DFT results

1. cleavage reaction Si₂H₆(a) → 2 SiH₃(a) on the N(CH₃)₂-covered Mo(321) facet (3.6 N(CH₃)₂ per square nanometre), in-plane cell area 1.11 nm²: harmonic transition-state theory on optB88-vdW//rev-vdW-DF2 (remark: the same calculation in rev-vdW-DF2 missed its lab check on clean surfaces' barriers; an adsorbed state may be short-lived; the layer rearranges into a higher form than its reference, and a lower one may exist; getting through the layer probably has a higher barrier; only an estimate, as no saddle converged) log10 of the reverse rate constant in s⁻¹ at 300 °C, per site at unit coverages -12.5
2. the reaction Mo(PF3)2* → Mo(PF3)* + PF3* on Si-terminated Mo5Si3(110): harmonic transition-state theory on RPBE//rev-vdW-DF2 (remark: a ligand is bound by another atom than usual; an earlier saddle may be higher) log10 of the reverse rate constant in s⁻¹ at 300 °C, per site at unit coverages 2.0